First-principles data

| crystal | symmetry | method | result |
|---|---|---|---|
| LiSbO3 | R3c | r2SCAN | BTE-calculated LTC along the a axis at 300 K using r2SCAN 15.62 W/m·K; κ_lat,b (300 K, BTE, r2SCAN) 15.62 W/m·K; κL,c(300 K) from DFT (r2SCAN) + phonon BTE 22.38 W/m·K; phonon mean-free-path at a normalised accumulated thermal conductivity of 0.5 at 300 K (Peierls–Boltzmann equation, r²SCAN) 52.3 nm; average LTC at 300 K excluding isotope scattering, from r2SCAN Boltzmann transport calculations 18.08 W/m·K; r2SCAN BTE 4ph share of heat-carrying phonon scattering at T = 300 K 8.2 % |
| ScHf6N8 | Fm-3m | r2SCAN | cell volume per atom 12.0 Å^3/atom |
| Sr4CaAl9 | R-3m | r2SCAN | intrinsic coherence length ξ0 from r²SCAN 2634 nm; defect-free London length λL with the r2SCAN functional 71 nm; λep⟨(ħω)²⟩ with the r²SCAN functional 195 meV²; logarithmic average phonon frequency ω_log in r2SCAN 19.3 meV |
| W5Si3N(11-22) surface | P63/mcm | r2SCAN | surface energy 1.69 J/m^2 |